DFT results

NiSeO2 [P1] | r2SCAN+U | 50 K vibrational entropy: 9.6 J/(mol K)
β-copper pyrovanadate (Cu2V2O7) [C2/c] | DFT-r2SCAN | 50 K vibrational entropy: 19 J/(mol K) | 200 K vibrational entropy: 152 J/(mol K) | 600 K vibrational entropy: 385 J/(mol K)